Calculated properties

We ran CCSD(T)//ωB97X-D3(BJ) on the gas-phase dissociative electron attachment e⁻ + SnCl2(NMe2) → SnCl(NMe2) + Cl⁻ (remark: not checked against measurements) and found that its 0 K thermochemical limit for the reaction is -1.46 eV.